Calculated properties

G0W0@ωB97X-D3(BJ)//ωB97X-D3(BJ) run on gaseous CF2I, name: difluoroiodomethyl radical (remark: not checked against measurements) finished: binding energy of occupied level 13 (counted from the highest, with levels of like energy grouped) = 23.5 eV, binding energy of occupied level 14 (counted from the highest, with levels of like energy grouped) = 23.9 eV, binding energy of occupied level 15 (counted from the highest, with levels of like energy grouped) = 38.5 eV, binding energy of occupied level 16 (counted from the highest, with levels of like energy grouped) = 40.3 eV
G0W0@ωB97X-D3(BJ)//ωB97X-D3(BJ) run on gaseous V(NtBu)I3, name: (tert-butylimido)triiodovanadium (remark: not checked against measurements) finished: binding energy of occupied level 13 (counted from the highest, with levels of like energy grouped) = 16.2 eV, binding energy of occupied level 14 (counted from the highest, with levels of like energy grouped) = 18.4 eV, binding energy of occupied level 15 (counted from the highest, with levels of like energy grouped) = 20.6 eV, binding energy of occupied level 16 (counted from the highest, with levels of like energy grouped) = 23.0 eV, binding energy of occupied level 17 (counted from the highest, with levels of like energy grouped) = 23.7 eV, binding energy of occupied level 18 (counted from the highest, with levels of like energy grouped) = 27.7 eV
G0W0@ωB97X-D3(BJ)//ωB97X-D3(BJ) run on gaseous Co(iPr-amd)2, name: bis(N,N'-diisopropylacetamidinato)cobalt (remark: not checked against measurements) finished: binding energy of occupied level 13 (counted from the highest, with levels of like energy grouped) = 10.6 eV, binding energy of occupied level 14 (counted from the highest, with levels of like energy grouped) = 10.9 eV, binding energy of occupied level 15 (counted from the highest, with levels of like energy grouped) = 11.0 eV, binding energy of occupied level 16 (counted from the highest, with levels of like energy grouped) = 11.7 eV, binding energy of occupied level 17 (counted from the highest, with levels of like energy grouped) = 11.7 eV, binding energy of occupied level 18 (counted from the highest, with levels of like energy grouped) = 11.8 eV
G0W0@ωB97X-D3(BJ)//ωB97X-D3(BJ) run on gaseous IrF2Cl, name: chlorodifluoroiridium (remark: not checked against measurements) finished: binding energy of occupied level 13 (counted from the highest, with levels of like energy grouped) = 15.0 eV, binding energy of occupied level 14 (counted from the highest, with levels of like energy grouped) = 15.1 eV, binding energy of occupied level 15 (counted from the highest, with levels of like energy grouped) = 15.7 eV, binding energy of occupied level 16 (counted from the highest, with levels of like energy grouped) = 15.8 eV, binding energy of occupied level 17 (counted from the highest, with levels of like energy grouped) = 16.2 eV, binding energy of occupied level 18 (counted from the highest, with levels of like energy grouped) = 16.9 eV
G0W0@ωB97X-D3(BJ)//ωB97X-D3(BJ) run on gaseous IrO2Br, name: bromodioxoiridium (remark: not checked against measurements) finished: binding energy of occupied level 13 (counted from the highest, with levels of like energy grouped) = 29.7 eV, binding energy of occupied level 14 (counted from the highest, with levels of like energy grouped) = 31.2 eV
G0W0@ωB97X-D3(BJ)//ωB97X-D3(BJ) run on gaseous MoCl(PMe3)2, name: chlorobis(trimethylphosphine)molybdenum (remark: not checked against measurements) finished: binding energy of occupied level 13 (counted from the highest, with levels of like energy grouped) = 12.1 eV, binding energy of occupied level 14 (counted from the highest, with levels of like energy grouped) = 13.9 eV, binding energy of occupied level 15 (counted from the highest, with levels of like energy grouped) = 14.2 eV, binding energy of occupied level 16 (counted from the highest, with levels of like energy grouped) = 14.5 eV, binding energy of occupied level 17 (counted from the highest, with levels of like energy grouped) = 15.0 eV, binding energy of occupied level 18 (counted from the highest, with levels of like energy grouped) = 15.4 eV
G0W0@ωB97X-D3(BJ)//ωB97X-D3(BJ) run on gaseous SiF2(NCO), name: difluoro(isocyanato)silicon (remark: not checked against measurements) finished: binding energy of occupied level 13 (counted from the highest, with levels of like energy grouped) = 21.2 eV, binding energy of occupied level 14 (counted from the highest, with levels of like energy grouped) = 29.9 eV, binding energy of occupied level 15 (counted from the highest, with levels of like energy grouped) = 34.9 eV, binding energy of occupied level 16 (counted from the highest, with levels of like energy grouped) = 37.8 eV, binding energy of occupied level 17 (counted from the highest, with levels of like energy grouped) = 38.3 eV
G0W0@ωB97X-D3(BJ)//ωB97X-D3(BJ) run on gaseous NbCl5(AsH3), name: (arsine)pentachloroniobium (remark: not checked against measurements) finished: binding energy of occupied level 13 (counted from the highest, with levels of like energy grouped) = 25.2 eV
G0W0@ωB97X-D3(BJ)//ωB97X-D3(BJ) run on gaseous Ni(acac), name: (acetylacetonato)nickel (remark: not checked against measurements) finished: binding energy of occupied level 13 (counted from the highest, with levels of like energy grouped) = 11.1 eV, binding energy of occupied level 14 (counted from the highest, with levels of like energy grouped) = 12.4 eV, binding energy of occupied level 15 (counted from the highest, with levels of like energy grouped) = 13.0 eV, binding energy of occupied level 16 (counted from the highest, with levels of like energy grouped) = 13.6 eV, binding energy of occupied level 17 (counted from the highest, with levels of like energy grouped) = 13.7 eV, binding energy of occupied level 18 (counted from the highest, with levels of like energy grouped) = 14.2 eV
G0W0@ωB97X-D3(BJ)//ωB97X-D3(BJ) run on gaseous AuCl(PF3), name: chloro(trifluorophosphine)gold (remark: not checked against measurements) finished: binding energy of occupied level 13 (counted from the highest, with levels of like energy grouped) = 24.0 eV, binding energy of occupied level 14 (counted from the highest, with levels of like energy grouped) = 39.8 eV
G0W0@ωB97X-D3(BJ)//ωB97X-D3(BJ) run on gaseous CoCl2(C2H4), name: dichloro(ethylene)cobalt (remark: not checked against measurements) finished: binding energy of occupied level 13 (counted from the highest, with levels of like energy grouped) = 13.0 eV, binding energy of occupied level 14 (counted from the highest, with levels of like energy grouped) = 13.4 eV, binding energy of occupied level 15 (counted from the highest, with levels of like energy grouped) = 13.5 eV, binding energy of occupied level 16 (counted from the highest, with levels of like energy grouped) = 14.0 eV, binding energy of occupied level 17 (counted from the highest, with levels of like energy grouped) = 14.4 eV, binding energy of occupied level 18 (counted from the highest, with levels of like energy grouped) = 14.6 eV
G0W0@ωB97X-D3(BJ)//ωB97X-D3(BJ) run on gaseous SiBr(NMe2)2, name: bromobis(dimethylamido)silicon (remark: not checked against measurements) finished: binding energy of occupied level 13 (counted from the highest, with levels of like energy grouped) = 14.2 eV, binding energy of occupied level 14 (counted from the highest, with levels of like energy grouped) = 15.2 eV, binding energy of occupied level 15 (counted from the highest, with levels of like energy grouped) = 15.5 eV, binding energy of occupied level 16 (counted from the highest, with levels of like energy grouped) = 15.8 eV, binding energy of occupied level 17 (counted from the highest, with levels of like energy grouped) = 16.3 eV, binding energy of occupied level 18 (counted from the highest, with levels of like energy grouped) = 17.4 eV
G0W0@ωB97X-D3(BJ)//ωB97X-D3(BJ) run on gaseous ScCp2Br, name: bromobis(cyclopentadienyl)scandium (remark: not checked against measurements) finished: binding energy of occupied level 13 (counted from the highest, with levels of like energy grouped) = 22.5 eV, binding energy of occupied level 14 (counted from the highest, with levels of like energy grouped) = 22.5 eV, binding energy of occupied level 15 (counted from the highest, with levels of like energy grouped) = 22.7 eV, binding energy of occupied level 16 (counted from the highest, with levels of like energy grouped) = 27.1 eV, binding energy of occupied level 17 (counted from the highest, with levels of like energy grouped) = 38.2 eV
G0W0@ωB97X-D3(BJ)//ωB97X-D3(BJ) run on gaseous Si(NMe2)3(OMe), name: tris(dimethylamino)(methoxy)silane finished: binding energy of occupied level 13 (counted from the highest, with levels of like energy grouped) = 15.5 eV, binding energy of occupied level 14 (counted from the highest, with levels of like energy grouped) = 16.2 eV, binding energy of occupied level 15 (counted from the highest, with levels of like energy grouped) = 16.3 eV, binding energy of occupied level 16 (counted from the highest, with levels of like energy grouped) = 17.4 eV
G0W0@ωB97X-D3(BJ)//ωB97X-D3(BJ) run on gaseous YCl2(OtBu), name: (tert-butoxo)dichloroyttrium (remark: not checked against measurements) finished: binding energy of occupied level 13 (counted from the highest, with levels of like energy grouped) = 22.7 eV, binding energy of occupied level 14 (counted from the highest, with levels of like energy grouped) = 23.5 eV, binding energy of occupied level 15 (counted from the highest, with levels of like energy grouped) = 23.7 eV, binding energy of occupied level 16 (counted from the highest, with levels of like energy grouped) = 24.8 eV, binding energy of occupied level 17 (counted from the highest, with levels of like energy grouped) = 29.7 eV, binding energy of occupied level 18 (counted from the highest, with levels of like energy grouped) = 33.4 eV
G0W0@ωB97X-D3(BJ)//ωB97X-D3(BJ) run on gaseous Ta(NtBu)Br, name: bromo(tert-butylimido)tantalum (remark: not checked against measurements; a ground state's spin is unsure; spin-contaminated) finished: binding energy of occupied level 13 (counted from the highest, with levels of like energy grouped) = 22.9 eV, binding energy of occupied level 14 (counted from the highest, with levels of like energy grouped) = 23.6 eV, binding energy of occupied level 15 (counted from the highest, with levels of like energy grouped) = 26.7 eV